Simulation summary

a Cd0.75Mg0.25Se/GaSb heterostructure, strained to GaSb (110) was studied in HSE06 + spin-orbit coupling, where its VBO (Cd0.75Mg0.25Se − GaSb) equals -1.675 eV, its calculated band gap of Cd0.75Mg0.25Se equals 1.810 eV and its calculated band gap of GaSb equals 0.593 eV.

an Ag(001)/BaO-terminated BaSnO3(001) (cubic perovskite type) stack was studied in r2SCAN+rVV10 (remark: this method failed a lab check: a work of adhesion's change between two substrates), where its work of separation equals 0.63 J/m^2, its adhesion energy W_ad (capped at twice the metal's surface energy) equals 0.63 J/m^2 and its θ_c equals 121 deg.